DFT results

Formula, Symmetry, System, Method, Remark, Result
orthorhombic PdPt3Ge2 (palladium platinum germanide), "Pmc21, #26", "(110)-oriented surface, 9.9 Å thick layer", HISS, doubtful: it includes the strain energy of another functional's geometry, surface energy 1.40 J/m²
Mg3Zn2, Immm, -, HSE06, doubtful: it includes the strain energy of another functional's geometry, formation energy -0.04 eV per atom
In5As2Sb3, C2/m, "(100) surface, 11.9 Å film", r2SCAN, -, work function 4.44 eV
trigonal TiTa5Al2C4 (titanium tantalum aluminum carbide), "P-3m1, #164", -, N12, -, formation energy -0.70 eV per atom
orthorhombic AlGa3NP3, "Pmm2, #25", "In atom occupying an Al lattice site, site fraction 1/4", PBEsol+D3(BJ), -, calculated widest gap near the Fermi level 0.658 eV; calculated gap between filled and empty levels 0.658 eV
CV2, P-3m1, "Fe substituting for V, 1 in 18", MACE-MPA-0 (machine-learned potential), -, substitution energy 0.79 eV
trigonal Ba3AsPS8, "P3m1, #156", -, PBEsol+D3(BJ), -, volume 24.4 Å³ per atom
orthorhombic intermetallic YCu2Al2, "Fmmm, #69", -, PBEsol, -, density of states within about 0.4 eV of the Fermi level 0.499 states/eV per atom
Sc4PdZnGa2, R-3m, "(11-20) surface, 9.3 Å film", PBEsol, -, surface energy 1.40 J/m²
orthorhombic Ag2NiGaF8 (silver nickel gallium fluoride), "Cmmm, #65", -, r2SCAN, -, volume 13.5 Å³ per atom
TiFeAs, P-62m, -, LDA, doubtful: it includes the strain energy of another functional's geometry, formation energy -0.83 eV per atom
MnFe3Ni2, P4mm, "(110) surface, 6.0 Å film", HSE06, -, density of states within about 0.2 eV of the Fermi level 0.278 states/eV per atom; spin polarisation near the Fermi level -27.17 %; largest spin moment on one atom 4.087 μB